Calculated properties

We ran r²SCAN+rVV10 on the 237Np Mössbauer spectrum of Tl2Np2HfS6 in C2/m and found that its isomeric shift of Np referred to NpAl2 is 19 mm/s. When La4InN in Cmcm is calculated with r2SCAN, the ⟨V_Bader⟩(La) is 29.1 Å³, the ⟨V_Bader⟩(In) is 43.3 Å³ and the ⟨V_Bader⟩(N) is 14.7 Å³. When perovskite NdRhO3 is calculated with r2SCAN (remark: 4f levels left out), the pressure derivative of the band gap is 6.4 meV/GPa, the calculated bandgap volume deformation potential α_V is -1.29 eV, the calculated logarithmic volume derivative of the minimum direct bandgap is -1.32 eV and the bulk modulus (K) is 199 GPa. We ran r2SCAN on Fe5Co3 in P4/mmm and found that its spectral position of the reflectivity minimum is 520 nm and its reflectivity at the bottom of the spectral dip is 52 %. When beta-cesium sulfate is calculated with r2SCAN, the energy spacing of the two uppermost valence bands is 0.00 eV. When Al2GeO4 in Ama2 is calculated with r²SCAN shifted to the HSE06 gap, the E_onset (direct absorption, α = 1/μm) is 5.43 eV, the calculated E_onset − E_g is 0.11 eV, the E_onset (direct absorption, α = 10/μm) is 5.54 eV, the direct-transition absorption coefficient α(589 nm) is 0.00 per μm and the photovoltaic efficiency limit of a 0.5 μm film from direct optical transitions is 0.0 %. When C2H6BaN8O4 in C2/c is calculated with r²SCAN+rVV10, the average net Bader charge per Ba atom is 1.71 e, the average net Bader charge per C atom is 1.88 e, the average net Bader charge per O atom is -1.29 e, the average net Bader charge per N atom is -0.49 e and the average net Bader charge per H atom is 0.60 e. When La2Mg4CoPt in Amm2 is calculated with r2SCAN, the atomic volume is 23 Å3/atom. When Cr2PdAu6 in C2/m is calculated with r2SCAN, the plasma frequency ω_p is 4.17 eV, the RMS Fermi velocity is 6.10 ×10⁵ m/s, the electrical resistivity times electron MFP is 18.6 ×10⁻¹⁶ Ω m², the min. plasma freq. is 3.60 eV, the ω_p,max is 4.53 eV and the resistivity × MFP along the best axis is 16.6 ×10⁻¹⁶ Ω m². When Nb2Ir2InBi in I-42d is calculated with r2SCAN, the G is 63.9 GPa, the modulus of elasticity is 171 GPa, the transverse contraction ratio is 0.33, the volumetric mass density is 12.1 g/cm³, the bulk modulus (K) is 172 GPa and the universal anisotropy index A^U is 0.00. We ran r²SCAN+U+rVV10 on FeZrI6 in P-31m and found that its magnetic moment per atom is 0.0 Bohr magnetons per atom. When ordered Ba0.5Sr0.5Zn in R3m is calculated with r²SCAN+rVV10 (remark: metallic, and in good metals electrons carry most of the heat), the bulk modulus divided by modulus of rigidity is 2.23, the longitudinal sound velocity is 2.56 km/s, the shear sound velocity is 1.35 km/s, the v_m is 1.51 km/s, the Debye characteristic temperature is 136 K and the minimum lattice thermal conductivity is 0.27 W/(m·K).